[DFT-LDA] GeSe, 2D sheet, two layers, turned 180°, Ge over Ge (remark: doubtful): electron affinity = 4.77 eV
[DFT-LDA] MoSTe, 2D sheet, two layers, turned 180°, Te over S (remark: doubtful): electron affinity = 6.05 eV
[PBE+D3(BJ)] GaTe, 2D sheet, two layers, turned 180°, Te over a hollow: electron affinity = 3.94 eV
[HSE06@PBE] BiSbTe3, sheet, two layers, parallel, Te over Te (remark: doubtful): electron affinity = 4.10 eV
[r2SCAN meta-GGA] GaSe, 2D sheet, two layers, turned 180°, Se over Se: electron affinity = 3.75 eV
[optB86b-vdW] MoTe₂, 2D sheet, two layers, turned 180°, Te over Te: electron affinity = 3.96 eV
[r²SCAN+rVV10] ordered InSe₀.₅S₀.₅, 2D sheet (remark: doubtful): electron affinity = 4.40 eV
[HSE06@PBE] PbBr₂, 2D sheet, two layers, parallel, Br over a deeper Br: electron affinity = 4.04 eV
[PBEsol+D3(BJ)] ordered In₀.₅Ga₀.₅Te, 2D sheet, two layers, turned 180°, Te over Ga (remark: doubtful): electron affinity = 3.95 eV
[PBE+D4] MgCl2, sheet, two layers, parallel, Cl over a deeper Cl: electron affinity = 2.27 eV
[HSE06@PBE] Bi₂Se₂Te, 2D sheet: electron affinity = 4.55 eV
[r²SCAN+D3(BJ)] PbI₂, 2D sheet, two layers, turned 180°, I over a deeper I: electron affinity = 3.66 eV